{"formula": "Zr(N(CH3)2)2 adsorbed on Si-terminated ZrSi2(021) (axes c < a < b)", "xc": "rev-vdW-DF2", "shortest Zr-Si distance (adsorbate Zr, surface Si) [Å]": 2.59, "nearest-neighbor distance from adsorbate Zr to surface Zr [Å]": 3.25, "shortest N-Zr distance (adsorbate N, surface Zr) [Å]": 2.44, "max. Zr-N bond length (adsorbate) [Å]": 2.18, "max. C-N bond length (adsorbate) [Å]": 1.47, "zirconium–carbon bond length in the adsorbate [Å]": 2.72}